{"formula": "Cu (111), bare", "case": "reaction MoCp2H2 → MoH(C5H5)2* + H* (MoCp2H2 = bis(cyclopentadienyl)dihydridomolybdenum), 0.88 nm² periodic slab, gas held at 10 Pa", "xc": "transition-state theory on optB88-vdW//r2SCAN+rVV10", "remark": "r2SCAN+rVV10 missed its lab check on sticking probabilities", "Arrhenius activation energy at 250 °C, relative to the adsorbed state [eV]": 0.61, "log10 of the forward rate constant from the adsorbed state (s⁻¹) at 250 °C": 7.4, "log10(k_−1/s⁻¹) for the reverse step at 250 °C": 11.8, "decadic logarithm of the reaction probability per incident molecule at 250 °C": 0.0}
{"formula": "Ru (0001), bare", "case": "reaction C2H3O2* + H2O → AcOH + OH* at a full inhibitor layer of acetic acid (bound by AcOH → C2H3O2* + ½ H2; 7.6 per nm²), 1.57 nm² periodic slab, gas held at 10 Pa", "xc": "transition-state theory on r2SCAN+rVV10", "remark": "this method missed its lab check on layers' densities and losses; includes a rearrangement of the surface", "Arrhenius activation energy at 250 °C, relative to the adsorbed state [eV]": 1.24, "log10(ν / s⁻¹) of the reaction out of the adsorbed state at 250 °C": 13.7, "log10 of the forward rate constant from the adsorbed state (s⁻¹) at 250 °C": 1.8}
{"formula": "β-Si3N4(0001) with 6.0 OH and 6.0 NH per nm²", "case": "reaction O-H* + Ru(EtCp)2 → O-Ru(EtCp)* + EtCpH (Ru(EtCp)2 = bis(ethylcyclopentadienyl)ruthenium), 1.50 nm² cell, gas at 10 Pa", "xc": "transition-state theory on ωB97M-V//r2SCAN+rVV10", "remark": "r2SCAN+rVV10 missed its lab check on sticking probabilities; the slab has a lower form", "Arrhenius activation energy at 250 °C, relative to the adsorbed state [eV]": 2.04, "log10 of the forward rate constant from the adsorbed state (s⁻¹) at 250 °C": -7.0, "log10(k_−1/s⁻¹) for the reverse step at 250 °C": 11.0, "decadic logarithm of the reaction probability per incident molecule at 250 °C": -18.9}
{"formula": "Mo (110), bare", "case": "reaction Ru(tmm)(CO)3 → C7H5O3Ru* + H* (by C-H scission; Ru(tmm)(CO)3 = tricarbonyl(trimethylenemethane)ruthenium), 1.12 nm² periodic slab, gas held at 10 Pa", "xc": "transition-state theory on rev-vdW-DF2//r2SCAN+rVV10", "remark": "this method missed its lab check on sticking probabilities; the adsorbed molecule has a nearly broken bond; with estimated vibrations", "Arrhenius activation energy at 250 °C, relative to the adsorbed state [eV]": 0.43, "log10 of the forward rate constant from the adsorbed state (s⁻¹) at 250 °C": 9.2}
{"formula": "amorphous SiO2 with 4.1×10¹⁴ OH/cm²", "case": "reaction Ru(tmm)(CO)3 → Ru(tmm)(CO)2* + CO (Ru(tmm)(CO)3 = tricarbonyl(trimethylenemethane)ruthenium) at a full inhibitor layer of (tert-butyl)(dimethylamino)dimethylsilane (bound by SiMe2(tBu)(NMe2) + H* → SiC6H15* + C2H7N; 2.1 per nm²), 1.45 nm² periodic slab, gas held at 10 Pa", "xc": "transition-state theory on r2SCAN+rVV10", "remark": "not checked against measurements; from a constrained structure, not a true saddle; one patch of a glass that a learned potential made; the slab has a lower form; with estimated vibrations", "Arrhenius activation energy at 250 °C, relative to the adsorbed state [eV]": 2.17, "log10(ν / s⁻¹) of the reaction out of the adsorbed state at 250 °C": 11.9, "log10 of the forward rate constant from the adsorbed state (s⁻¹) at 250 °C": -9.0, "log10(k_−1/s⁻¹) for the reverse step at 250 °C": 12.6, "decadic logarithm of the reaction probability per incident molecule at 250 °C": -21.3}
{"formula": "amorphous Ta2O5 with 4.7 OH per nm²", "case": "reaction [C2H5O]* + Hf(NMe2)4 → NMe2* + [C2H5O]Hf(NMe2)3 (Hf(NMe2)4 = tetrakis(dimethylamido)hafnium) at a full inhibitor layer of ethanol (bound by EtOH + OH* → C2H5O* + H2O; 4.7 per nm²), 1.27 nm² cell, gas at 10 Pa", "xc": "transition-state theory on r2SCAN+rVV10", "remark": "not checked against measurements; from a constrained structure, not a true saddle; one patch of a glass that a learned potential made; the products lie above the transition state; the slab has a lower form; with estimated vibrations", "Arrhenius activation energy at 250 °C, relative to the adsorbed state [eV]": 0.98, "log10(ν / s⁻¹) of the reaction out of the adsorbed state at 250 °C": 13.1, "log10 of the forward rate constant from the adsorbed state (s⁻¹) at 250 °C": 3.7, "decadic logarithm of the reaction probability per incident molecule at 250 °C": -9.0}
{"formula": "W (110), bare", "case": "reaction Hf(NMe2)4 → C8H23HfN4* + H* (by C-H scission; Hf(NMe2)4 = tetrakis(dimethylamido)hafnium) at a full inhibitor layer of pyridine (bound by pyridine → C5H4N* + ½ H2; 4.7 per nm²), less one molecule per cell,, 1.48 nm² periodic slab, gas held at 10 Pa", "xc": "transition-state theory on optB88-vdW//r2SCAN+rVV10", "remark": "not checked against measurements; the inhibitors move aside, over an unknown barrier; with estimated vibrations", "Arrhenius activation energy at 250 °C, relative to the adsorbed state [eV]": 1.44, "log10 of the forward rate constant from the adsorbed state (s⁻¹) at 250 °C": -5.3, "log10(k_−1/s⁻¹) for the reverse step at 250 °C": 9.7, "decadic logarithm of the reaction probability per incident molecule at 250 °C": -15.6}
{"formula": "disordered RuO2 layer on Ru(0001), with 3.8 OH per nm² (a model of ruthenium's native oxide)", "case": "reaction O-H* + WF6 → O-WF5* + HF, 1.57 nm² cell, gas at 10 Pa", "xc": "transition-state theory on r2SCAN+rVV10", "remark": "this method missed its lab check on sticking probabilities; a lower path may exist; includes a rearrangement of the surface; one patch of a glass that a learned potential made; with estimated vibrations", "Arrhenius activation energy at 250 °C, relative to the adsorbed state [eV]": 1.09, "log10(ν / s⁻¹) of the reaction out of the adsorbed state at 250 °C": 13.3, "log10 of the forward rate constant from the adsorbed state (s⁻¹) at 250 °C": 2.9}
{"formula": "wurtzite CoO(0001) with 5.7 bridging OH per nm² (a model of cobalt's native oxide)", "case": "reaction MoCl5 → MoCl4* + Cl*, 1.40 nm² cell, gas at 10 Pa", "xc": "transition-state theory on HSE06-D3(BJ)//r2SCAN+rVV10", "remark": "r2SCAN+rVV10 missed its lab check on sticking probabilities; a higher saddle may lie on the way; a lower path may exist; includes a rearrangement of the surface; other bonds change too", "Arrhenius activation energy at 250 °C, relative to the adsorbed state [eV]": 0.45, "log10 of the forward rate constant from the adsorbed state (s⁻¹) at 250 °C": 8.5, "log10 of the gross forward rate per site in s⁻¹ at 250 °C, not corrected for the reverse reaction": 4.1}
{"formula": "amorphous TiO2 with 4.1×10¹⁴ OH/cm²", "case": "reaction C4H12NOSi* + H2O → C4H13NOSi + OH* at a full inhibitor layer of bis(dimethylamino)dimethylsilane (bound by SiMe2(NMe2)2 + H* → SiC4H12N* + C2H7N; 2.0 per nm²), 1.46 nm² periodic slab, gas held at 10 Pa", "xc": "transition-state theory on rev-vdW-DF2//r2SCAN+rVV10", "remark": "r2SCAN+rVV10 missed its lab check on layers' densities and losses; a higher saddle may lie on the way; one patch of a glass that a learned potential made", "Arrhenius activation energy at 250 °C, relative to the adsorbed state [eV]": 0.97, "log10 of the forward rate constant from the adsorbed state (s⁻¹) at 250 °C": 2.9, "log10(k_−1/s⁻¹) for the reverse step at 250 °C": 5.3, "decadic logarithm of the reaction probability per incident molecule at 250 °C": -8.9}
{"formula": "pristine TiN(100)", "case": "reaction [C4H7O]* + Mo(cht)(CO)3 → [C4H7O]Mo(cht)(CO)2* + CO (Mo(cht)(CO)3 = tricarbonyl(cycloheptatriene)molybdenum) at a full inhibitor layer of butanal (bound by butanal → C4H7O* + ½ H2; 5.6 per nm²), 1.78 nm² periodic slab, gas held at 10 Pa", "xc": "transition-state theory on r2SCAN+rVV10", "remark": "not checked against measurements; a spectator ligand has slipped on or left its metal; its electronic state is in doubt; with estimated vibrations", "Arrhenius activation energy at 250 °C, relative to the adsorbed state [eV]": 2.92, "log10(ν / s⁻¹) of the reaction out of the adsorbed state at 250 °C": 10.8, "log10 of the forward rate constant from the adsorbed state (s⁻¹) at 250 °C": -17.3}
{"formula": "amorphous Al2O3 with 7.2×10¹⁴ OH/cm²", "case": "reaction Mo(CO)6 → Mo(CO)5* + CO at a full inhibitor layer of iodoethane (bound by EtI + H* → C2H5* + HI; 4.5 per nm²), less one molecule per cell,, 1.11 nm² periodic slab, gas held at 10 Pa", "xc": "transition-state theory on r2SCAN+rVV10", "remark": "not checked against measurements; an unconfirmed saddle; one patch of a glass that a learned potential made; the slab has a lower form; with estimated vibrations", "Arrhenius activation energy at 250 °C, relative to the adsorbed state [eV]": 1.33, "log10(ν / s⁻¹) of the reaction out of the adsorbed state at 250 °C": 12.1, "log10 of the forward rate constant from the adsorbed state (s⁻¹) at 250 °C": -0.7, "log10(k_−1/s⁻¹) for the reverse step at 250 °C": 9.7, "decadic logarithm of the reaction probability per incident molecule at 250 °C": -12.5}
{"formula": "H-terminated Si(100)-(2×1), one H per surface dimer atom", "case": "reaction Si-H* + HfCl4 → Si-Cl* + HfHCl3, 1.18 nm² periodic slab, gas held at 10 Pa", "xc": "transition-state theory on ωB97M-V//r2SCAN+rVV10", "remark": "r2SCAN+rVV10 missed its lab check on sticking probabilities", "Arrhenius activation energy at 250 °C, relative to the adsorbed state [eV]": 1.25, "log10 of the forward rate constant from the adsorbed state (s⁻¹) at 250 °C": -0.1, "log10(k_−1/s⁻¹) for the reverse step at 250 °C": 9.0, "decadic logarithm of the reaction probability per incident molecule at 250 °C": -11.7}
{"formula": "amorphous HfO2 with 6.7 OH per nm²", "case": "reaction O-H* + Hf(NMe2)4 → O-Hf(NMe2)3* + HNMe2 (Hf(NMe2)4 = tetrakis(dimethylamido)hafnium) at a full inhibitor layer of hexamethyldisilazane (bound by SiMe3(NHSiMe3) + H* → SiC3H9* + SiC3H11N; 2.5 per nm²), less one molecule per cell,, 1.19 nm² cell, gas at 10 Pa", "xc": "transition-state theory on optB88-vdW//r2SCAN+rVV10", "remark": "not checked against measurements; from a constrained structure, not a true saddle; one patch of a glass that a learned potential made; the top may be a constrained point on the way into the layer; with estimated vibrations", "Arrhenius activation energy at 250 °C, relative to the adsorbed state [eV]": 0.31, "log10 of the forward rate constant from the adsorbed state (s⁻¹) at 250 °C": 9.1, "decadic logarithm of the reaction probability per incident molecule at 250 °C": -0.1}